formula	symmetry	case	method	remark	result
B1 magnesium oxide	-	Re-for-Mg substitution	DD-RSH-CAM	-	r$_{min}$(Re–O), charge state q = -1 2.24 Å; off-center displacement of Re (charge state -1) 0.00 Å
bixbyite In2O3	Ia-3	Re on In's site, on the 24d site with 6 O neighbours at a mean 2.19 Å	DD-RSH-CAM	this charge state isn't settled	r$_{min}$(Re–O), charge state q = +4 1.79 Å; off-center displacement of Re (charge state +4) 0.04 Å; r$_{min}$(Re–O), charge state q = +3 1.80 Å; off-center displacement of Re (charge state +3) 0.04 Å; r$_{min}$(Re–O), charge state q = +2 1.91 Å; off-center displacement of Re (charge state +2) 0.00 Å
indium gallium zinc oxide (ZnInGaO$_4$)	#160	Re-for-Ga substitution	DD-RSH-CAM	-	r$_{min}$(Re–O), charge state q = +4 1.75 Å; off-center displacement of Re (charge state +4) 0.01 Å; r$_{min}$(Re–O), charge state q = +3 1.74 Å; off-center displacement of Re (charge state +3) 0.06 Å; r$_{min}$(Re–O), charge state q = +2 1.83 Å; off-center displacement of Re (charge state +2) 0.00 Å
α-tin monoxide	#129	Re-for-Sn substitution	r2SCAN+rVV10	this charge state isn't settled	r$_{min}$(Re–O), charge state q = +1 1.93 Å; off-center displacement of Re (charge state +1) 0.45 Å
tetragonal rutile tin dioxide	-	Re-for-Sn substitution	DD-RSH-CAM	-	r$_{min}$(Re–O), charge state q = 0 2.03 Å; off-center displacement of Re (charge state 0) 0.00 Å
o-hafnium oxide	#29	Re-for-Hf substitution	DFT (r2SCAN)	-	r$_{min}$(Re–O), charge state q = +1 1.97 Å; off-center displacement of Re (charge state +1) 0.05 Å; r$_{min}$(Re–O), charge state q = 0 2.01 Å; off-center displacement of Re (charge state 0) 0.26 Å; r$_{min}$(Re–O), charge state q = -1 2.04 Å; off-center displacement of Re (charge state -1) 0.42 Å
quartz (silica)	#154	Re-for-Si substitution	hybrid DFT (HSE06)	-	r$_{min}$(Re–O), charge state q = +2 1.76 Å; off-center displacement of Re (charge state +2) 0.01 Å; r$_{min}$(Re–O), charge state q = +1 1.82 Å; off-center displacement of Re (charge state +1) 0.04 Å; r$_{min}$(Re–O), charge state q = 0 1.85 Å; off-center displacement of Re (charge state 0) 0.06 Å
sapphire (alumina)	-	Re-for-Al substitution	DD-RSH-CAM	-	r$_{min}$(Re–O), charge state q = -2 2.14 Å; off-center displacement of Re (charge state -2) 0.14 Å